{"formula": "clean wurtzite ZnO(10-10)", "case": "ordered monolayer of the carboxylic acid C11H5F17O2 (R-COOH → RCOO* + H*, R = 1H,1H,2H,2H-perfluorodecyl, H* on a surface anion), 2.39 molecules/nm², 2 per cell", "xc": "optB88-vdW on rev-vdW-DF2 geometries", "remark": "not checked against measurements", "ΔE_rxn per molecule (vs uncoated surface + gas, negative if favourable) [eV]": -3.62}
{"formula": "clean Al(111) single-crystal surface", "case": "ordered monolayer of the thiol C12H10S (R-SH → RS* + ½ H2, R = biphenyl-4-yl), 4.84 molecules/nm², 2 per cell", "xc": "rev-vdW-DF2", "remark": "not checked against measurements; a thicker slab binds a little more weakly", "ΔE_rxn per molecule (vs uncoated surface + gas, negative if favourable) [eV]": -1.65, "reaction energy per unit area relative to the uncoated surface and gas-phase molecules (negative = favorable) [eV/nm²]": -8.0}
{"formula": "clean Pt(111) single-crystal surface", "case": "ordered monolayer of the amine C18H39N (R-NH2 → RNH2*, R = octadecyl), 3.75 molecules/nm², 1 per cell", "xc": "BEEF-vdW on rev-vdW-DF2 geometries", "remark": "not checked against measurements", "ΔE_rxn per molecule (vs uncoated surface + gas, negative if favourable) [eV]": -1.86, "work function of the surface without the monolayer [eV]": 5.93}
{"formula": "clean Cu(100) single-crystal surface", "case": "ordered monolayer of the sulfonic acid C6H6O3S (R-SO3H → RSO3* + ½ H2, R = phenyl), 5.26 molecules/nm², 2 per cell", "xc": "r2SCAN+rVV10 on rev-vdW-DF2 geometries", "remark": "not checked against measurements", "ΔE_rxn per molecule (vs uncoated surface + gas, negative if favourable) [eV]": -1.81, "work function of the surface without the monolayer [eV]": 4.66}